Simulation summary

AgAlAuGaSe4 (space group I-4); HSE; computed band-gap energy 1.23 eV
Al8AuPt3 (space group Pm-3m); LAK; computed band-gap energy 0.00 eV